1. LiTa3O8 in P21/c: GGA-PBEsol shear modulus (Hill average) 66.54 GPa, Young's modulus (Hill average) 167.3 GPa, Poisson's ratio (Hill average) 0.257, longitudinal speed of sound in a polycrystal 4.972 km/s, transverse speed of sound in a polycrystal 2.844 km/s
2. Zr$_{4}$NbN$_{5}$ in R-3m, no. 166: PET-OMat-S (machine-learned potential) shear modulus (Hill average) 125.9 GPa, Young's modulus (Hill average) 323.0 GPa, elastic constant C11 402.4 GPa, elastic constant C12 153.3 GPa, elastic constant C13 186.1 GPa, elastic constant C33 372.8 GPa
3. LiZrNiIn in P4$_{2}$22, no. 93: MACE-MPA-0 (machine-learned potential) shear modulus (Hill average) 37.43 GPa, Young's modulus (Hill average) 96.64 GPa, highest zone-centre vibration of the computed cell 382.0 cm⁻¹, energy relative to the F-43m order 196.3 meV/atom, Poisson's ratio (Hill average) 0.291, longitudinal speed of sound in a polycrystal 4.360 km/s
4. Sr$_{4}$N$_{2}$FBr in R-3m, no. 166: PET-MAD-S 1.6 (machine-learned potential) shear modulus (Hill average) 29.66 GPa, Young's modulus (Hill average) 74.34 GPa, elastic constant C11 106.0 GPa, elastic constant C12 29.44 GPa, elastic constant C13 28.02 GPa, elastic constant C33 74.78 GPa
5. Na$_{2}$HfTaO$_{6}$ in P4/mmm, no. 123: MACE-MPA-0 (machine-learned potential) shear modulus (Hill average) 72.66 GPa, Young's modulus (Hill average) 188.8 GPa, elastic constant C11 245.3 GPa, elastic constant C12 150.1 GPa, elastic constant C13 73.81 GPa, elastic constant C33 325.3 GPa
6. FeCo$_{2}$InN in P4/mmm, no. 123: HSE (remark: doubtful) shear modulus (Hill average) 94.29 GPa, Young's modulus (Hill average) 241.8 GPa, elastic constant C11 293.9 GPa, elastic constant C12 135.5 GPa, elastic constant C13 105.3 GPa, elastic constant C33 393.3 GPa
7. BiTe$_{2}$Cl$_{4}$ in P-1, no. 2: PET-OMat-S+D3(BJ) (machine-learned potential) shear modulus (Hill average) 4.00 GPa, Young's modulus (Hill average) 10.58 GPa, Poisson's ratio (Hill average) 0.322
8. BaSrSnO$_{4}$ in Cmcm, no. 63: rigid-ion Morse (force field) shear modulus (Hill average) 52.14 GPa, Young's modulus (Hill average) 134.1 GPa, Poisson's ratio (Hill average) 0.286, longitudinal speed of sound in a polycrystal 5.317 km/s, transverse speed of sound in a polycrystal 2.911 km/s, elastic Debye temperature 385.8 K
9. Rb3MnCl5 in I4/mcm, on the lattice of Cs3MnCl5: r²SCAN shear modulus (Hill average) 4.58 GPa, Young's modulus (Hill average) 11.35 GPa, elastic constant C11 11.43 GPa, elastic constant C12 3.51 GPa, elastic constant C13 5.64 GPa, elastic constant C33 14.10 GPa
10. Ta$_{6}$WMo$_{5}$ in Immm, no. 71: MACE-MPA-0 (machine-learned potential) shear modulus (Hill average) 79.80 GPa, Young's modulus (Hill average) 218.3 GPa, Poisson's ratio (Hill average) 0.368, longitudinal speed of sound in a polycrystal 5.164 km/s, transverse speed of sound in a polycrystal 2.362 km/s, elastic Debye temperature 308.7 K
11. Co$_{8}$Pt in I4/mmm, no. 139, with the lattice vectors of Co$_{8}$Ni: MACE-MPA-0 (machine-learned potential) shear modulus (Hill average) 136.8 GPa, Young's modulus (Hill average) 357.0 GPa, elastic constant C11 518.9 GPa, elastic constant C12 159.5 GPa, elastic constant C13 243.2 GPa, elastic constant C33 421.3 GPa
12. Sc$_{5}$BiSe$_{4}$ in Immm, no. 71: PET-OMat-S (machine-learned potential) shear modulus (Hill average) 33.32 GPa, Young's modulus (Hill average) 86.73 GPa, Poisson's ratio (Hill average) 0.301, longitudinal speed of sound in a polycrystal 4.549 km/s, transverse speed of sound in a polycrystal 2.425 km/s, elastic Debye temperature 288.0 K